{"formula": "the gas-phase abstraction GaF3 + SiCl3 → GaF2 + SiCl3F", "xc": "CCSD(T)//ωB97X-D3(BJ)", "ΔH of reaction at 298 K [kJ mol⁻¹]": -127.1}
{"formula": "protonolysis reaction Ti(CH3O)3I(g) + CH3OH(g) → Ti(CH3O)4(g) + HI(g)", "xc": "CCSD(T)//ωB97X-D3(BJ)", "remark": "the same calculation in ωB97M-V missed its lab check on transition metals' reaction enthalpies", "ΔH of reaction at 298 K [kJ mol⁻¹]": 30.0}
{"formula": "protonolysis reaction W(NH2)2F4(g) + NH3(g) → W(NH2)3F3(g) + HF(g)", "xc": "CCSD(T)//ωB97X-D3(BJ)", "remark": "the same calculation in ωB97M-V missed its lab check on transition metals' reaction enthalpies", "ΔH of reaction at 298 K [kJ mol⁻¹]": 33.4}
{"formula": "gas-phase reaction Hf(CH3CH(CH3)O)4 + SiH3NHSiH3 → Hf(CH3CH(CH3)O)3(N(SiH3)2) + CH3CH(CH3)OH", "case": "second reactant: a molecular model of an imide bridge; surface modeled: silicon nitride", "xc": "r2SCAN-D4//ωB97X-D3(BJ)", "remark": "not checked against measurements", "ΔH of reaction at 298 K [kJ mol⁻¹]": 38.8}
{"formula": "gas-phase protolysis WH2Cp2 + CH3SH → WH(CH3S)Cp2 + H2", "xc": "PW6B95-D3(BJ)//ωB97X-D3(BJ)", "remark": "the same calculation in ωB97M-V missed its lab check on transition metals' reaction enthalpies", "ΔH of reaction at 298 K [kJ mol⁻¹]": -34.3}
{"formula": "bimolecular gas-phase exchange VCl4 + BH3 → VHCl3 + BH2Cl", "xc": "PW6B95-D3(BJ)//ωB97X-D3(BJ)", "remark": "not checked against measurements", "ΔH of reaction at 298 K [kJ mol⁻¹]": 32.7}
{"formula": "the gas-phase abstraction SiHCl3 + Br → SiCl3 + HBr", "xc": "r2SCAN-D4//ωB97X-D3(BJ)", "ΔH of reaction at 298 K [kJ mol⁻¹]": -0.1}
{"formula": "protonolysis reaction TiHF3(g) + H2(g) → TiH2F2(g) + HF(g)", "xc": "r2SCAN-D4//ωB97X-D3(BJ)", "remark": "the same calculation in ωB97M-V missed its lab check on transition metals' reaction enthalpies", "ΔH of reaction at 298 K [kJ mol⁻¹]": 224.5}
{"formula": "the gas-phase protolysis Mo(NH2)3Cl2 + NH3 → Mo(NH2)4Cl + HCl", "xc": "CCSD(T)//ωB97X-D3(BJ)", "remark": "the same calculation in ωB97M-V missed its lab check on transition metals' reaction enthalpies", "ΔH of reaction at 298 K [kJ mol⁻¹]": 72.9}
{"formula": "vapor-phase conversion of PtCl2(CO)2 to Pt(CH3C(O)O)Cl(CO)2 by protonolysis with CH3C(O)OH (byproduct HCl)", "xc": "PBE0-D3(BJ)//ωB97X-D3(BJ)", "remark": "the same calculation in ωB97M-V missed its lab check on transition metals' reaction enthalpies; a species has a lower, rearranged form", "ΔH of reaction at 298 K [kJ mol⁻¹]": 68.7}
{"formula": "the gas-phase oxidative addition TaHCp2 + NH3 → TaH2(NH2)Cp2", "xc": "ωB97M-V//ωB97X-D3(BJ)", "remark": "this method missed its lab check on transition metals' reaction enthalpies; strong spin-orbit coupling is left out", "ΔH of reaction at 298 K [kJ mol⁻¹]": -85.5, "reaction Gibbs energy Δ_rG at 100 °C and 1 bar [kJ mol⁻¹]": -22.4, "reaction Gibbs energy Δ_rG at 200 °C and 1 bar [kJ mol⁻¹]": -5.6, "reaction Gibbs energy Δ_rG at 300 °C and 1 bar [kJ mol⁻¹]": 11.0, "reaction Gibbs energy Δ_rG at 400 °C and 1 bar [kJ mol⁻¹]": 27.4}
{"formula": "the gas-phase oxidative addition Ru(CH2CHCH2)2 + CH3OH → RuH(CH2CHCH2)2(CH3O)", "xc": "PBE0-D3(BJ)//ωB97X-D3(BJ)", "remark": "the same calculation in ωB97M-V missed its lab check on transition metals' reaction enthalpies", "ΔH of reaction at 298 K [kJ mol⁻¹]": -38.9}
{"formula": "bimolecular gas-phase exchange Co(CH2CHCH2)(CO)3 + SiCl4 → CoCl(CO)3 + SiCl3CH2CHCH2", "xc": "PBE0-D3(BJ)//ωB97X-D3(BJ)", "remark": "not checked against measurements", "ΔH of reaction at 298 K [kJ mol⁻¹]": 2.8}
{"formula": "oxidative addition reaction RhCl(CO)2 + H2S → RhH(SH)Cl(CO)2 in the gas phase", "xc": "PW6B95-D3(BJ)//ωB97X-D3(BJ)", "remark": "the same calculation in ωB97M-V missed its lab check on transition metals' reaction enthalpies", "ΔH of reaction at 298 K [kJ mol⁻¹]": -34.1}
{"formula": "bimolecular gas-phase exchange Si(CH2CH3)(CH3)3 + Zn(C2H5)2 → Si(CH2CH3)2(CH3)2 + Zn(C2H5)(CH3)", "xc": "PBE0-D3(BJ)//ωB97X-D3(BJ)", "remark": "not checked against measurements", "ΔH of reaction at 298 K [kJ mol⁻¹]": -9.5}
{"formula": "gas-phase oxidative addition Rh(acac)(cod) + SiH2Cl2 → Rh(SiH2Cl)(acac)(cod)Cl", "case": "acac: acetylacetonate, cod: 1,5-cyclooctadiene", "xc": "PBE0-D3(BJ)//ωB97X-D3(BJ)", "remark": "the same calculation in ωB97M-V missed its lab check on transition metals' reaction enthalpies; a species has a lower, rearranged form", "ΔH of reaction at 298 K [kJ mol⁻¹]": 28.0}
{"formula": "the gas-phase addition MoOCl4 + HBr → Mo(OH)BrCl4", "xc": "r2SCAN-D4//ωB97X-D3(BJ)", "remark": "not checked against measurements", "ΔH of reaction at 298 K [kJ mol⁻¹]": 53.1}
{"formula": "Zn(C2H5)2 + NH2 → Zn(C2H4)(C2H5) + NH3 (abstraction, gas phase)", "xc": "PBE0-D3(BJ)//ωB97X-D3(BJ)", "ΔH of reaction at 298 K [kJ mol⁻¹]": -60.0}
{"formula": "bimolecular gas-phase exchange SiBr4 + GeH4 → SiHBr3 + GeH3Br", "xc": "ωB97M-V//ωB97X-D3(BJ)", "remark": "not checked against measurements", "ΔH of reaction at 298 K [kJ mol⁻¹]": 6.8, "reaction Gibbs energy Δ_rG at 100 °C and 1 bar [kJ mol⁻¹]": -5.2, "reaction Gibbs energy Δ_rG at 200 °C and 1 bar [kJ mol⁻¹]": -8.7, "reaction Gibbs energy Δ_rG at 300 °C and 1 bar [kJ mol⁻¹]": -12.4, "reaction Gibbs energy Δ_rG at 400 °C and 1 bar [kJ mol⁻¹]": -16.0}
{"formula": "gas-phase reaction CH3CH2NCH2 → C2H5 + CH2N", "xc": "r2SCAN-D4//PBE0-D3(BJ)", "molar reaction enthalpy at 298 K [kJ mol⁻¹]": 271.7}
{"formula": "the gas-phase reaction Hf(MeCp)2(CH3)2 + SiH(NH2)3 → HfH(MeCp)2(CH3) + Si(CH3)(NH2)3", "case": "second reactant: a molecular model of a hydride on nitride; surface modeled: silicon nitride", "xc": "PW6B95-D3(BJ)//ωB97X-D3(BJ)", "remark": "not checked against measurements", "ΔH of reaction at 298 K [kJ mol⁻¹]": -18.4}
{"formula": "gas-phase oxidative addition Ru(chd)(CO)2 + HF → RuH(chd)F(CO)2", "case": "chd: 1,3-cyclohexadiene", "xc": "PBE0-D3(BJ)//ωB97X-D3(BJ)", "remark": "the same calculation in ωB97M-V missed its lab check on transition metals' reaction enthalpies", "ΔH of reaction at 298 K [kJ mol⁻¹]": -16.9}
{"formula": "the gas-phase protolysis MoHF5 + H2 → MoH2F4 + HF", "xc": "r2SCAN-D4//ωB97X-D3(BJ)", "remark": "the same calculation in ωB97M-V missed its lab check on transition metals' reaction enthalpies; a species has a lower, rearranged form", "ΔH of reaction at 298 K [kJ mol⁻¹]": 71.5}
{"formula": "gas-phase oxidative addition Ru(CH3)Cp(CO) + CH3OH → RuH(CH3O)(CH3)Cp(CO)", "xc": "ωB97M-V//ωB97X-D3(BJ)", "remark": "this method missed its lab check on transition metals' reaction enthalpies; the path may end in a higher isomer of the product", "ΔH of reaction at 298 K [kJ mol⁻¹]": 6.2, "reaction Gibbs energy Δ_rG at 100 °C and 1 bar [kJ mol⁻¹]": 73.8, "reaction Gibbs energy Δ_rG at 200 °C and 1 bar [kJ mol⁻¹]": 92.1, "reaction Gibbs energy Δ_rG at 300 °C and 1 bar [kJ mol⁻¹]": 110.2, "reaction Gibbs energy Δ_rG at 400 °C and 1 bar [kJ mol⁻¹]": 128.2}
{"formula": "the gas-phase protolysis Mo(CH2CHCH2)4 + HCOOH → Mo(CH2CHCH2)3(HCOO) + CH3CHCH2", "xc": "PW6B95-D3(BJ)//ωB97X-D3(BJ)", "remark": "the same calculation in ωB97M-V missed its lab check on transition metals' reaction enthalpies", "ΔH of reaction at 298 K [kJ mol⁻¹]": -85.0}
{"formula": "addition OsO4(g) + N2H4(g) → OsO3(NH2NH)(OH)(g)", "xc": "CCSD(T)//ωB97X-D3(BJ)", "remark": "not checked against measurements; a species has a lower, rearranged form", "ΔH of reaction at 298 K [kJ mol⁻¹]": 54.4}
{"formula": "protonolysis reaction RuOF3I(g) + HI(g) → RuOF2I2(g) + HF(g)", "xc": "PW6B95-D3(BJ)//ωB97X-D3(BJ)", "remark": "the same calculation in ωB97M-V missed its lab check on transition metals' reaction enthalpies", "ΔH of reaction at 298 K [kJ mol⁻¹]": -86.2}
{"formula": "gas-phase reaction Hf(CH3O)3Cp + SiH(OSiH3)3 → HfH(CH3O)2Cp + Si(OCH3)(OSiH3)3", "case": "second reactant: a molecular model of a hydride; surface modeled: silica", "xc": "PBE0-D3(BJ)//ωB97X-D3(BJ)", "remark": "not checked against measurements", "ΔH of reaction at 298 K [kJ mol⁻¹]": 32.3}
{"formula": "vapor-phase conversion of AlH(CH3)2 to Al((CH3)3CNH)(CH3)2 by protonolysis with (CH3)3CNH2 (byproduct H2)", "xc": "PW6B95-D3(BJ)//ωB97X-D3(BJ)", "ΔH of reaction at 298 K [kJ mol⁻¹]": -85.8}
{"formula": "gas-phase insertion reaction of SiCl2 with W(CH3)6 giving W(SiCl2CH3)(CH3)5", "xc": "r2SCAN-D4//ωB97X-D3(BJ)", "remark": "the same calculation in ωB97M-V missed its lab check on transition metals' reaction enthalpies", "ΔH of reaction at 298 K [kJ mol⁻¹]": -234.7}
{"formula": "oxidative addition reaction RhCl3 + N2H4 → Rh(NH2)2Cl3 in the gas phase", "xc": "CCSD(T)//ωB97X-D3(BJ)", "remark": "the same calculation in ωB97M-V missed its lab check on transition metals' reaction enthalpies; a ground state's spin is unsure", "ΔH of reaction at 298 K [kJ mol⁻¹]": -178.5}
{"formula": "gas-phase ligand exchange Pt(CH3)2(cod) + Zn(C2H5)2 → Pt(C2H5)(CH3)(cod) + Zn(C2H5)(CH3)", "case": "cod: 1,5-cyclooctadiene", "xc": "ωB97M-V//ωB97X-D3(BJ)", "remark": "not checked against measurements", "ΔH of reaction at 298 K [kJ mol⁻¹]": -11.9, "reaction Gibbs energy Δ_rG at 100 °C and 1 bar [kJ mol⁻¹]": -12.1, "reaction Gibbs energy Δ_rG at 200 °C and 1 bar [kJ mol⁻¹]": -12.1, "reaction Gibbs energy Δ_rG at 300 °C and 1 bar [kJ mol⁻¹]": -12.1, "reaction Gibbs energy Δ_rG at 400 °C and 1 bar [kJ mol⁻¹]": -12.1}